DFT results

## Sr₂ZrTiO₆ [Amm2]
MACE-MPA-0 (machine-learned potential) results
lowest zone-center optical phonon frequency (negative if imaginary): -234.3 cm-1

## WMo2 [P-3m1], -1% biaxial strain in the (0001) plane
PET-MAD-S 1.6 (machine-learned potential) results
lowest zone-center optical phonon frequency (negative if imaginary): 160.2 cm-1

## Hf₃Nb₄C₃N₄ [Cm]
SevenNet-l3i5 (machine-learned potential) results
lowest zone-center optical phonon frequency (negative if imaginary): 82.62 cm-1

## In5As3Sb2 [R3m]
MACE-MPA-0+D3(BJ) (machine-learned potential) results
lowest zone-center optical phonon frequency (negative if imaginary): 24.01 cm-1

## W₂Mo₂S₇Se [P3m1]
PBE+D3(BJ) results
lowest zone-center optical phonon frequency (negative if imaginary): 19.62 cm-1

## ordered Ga₀.₅Al₀.₅Bi [P3m1], -1.6% uniaxial strain along [0001]
DFT (PBEsol) results
lowest zone-center optical phonon frequency (negative if imaginary): 22.83 cm-1

## PbZnSe₂ [P6₃mc]
DFT-LDA results
lowest zone-center optical phonon frequency (negative if imaginary): 20.95 cm-1

## Mg₄GeSiO₈ [P3m1]
rigid-ion Morse (force field) results
lowest zone-center optical phonon frequency (negative if imaginary): 86.52 cm-1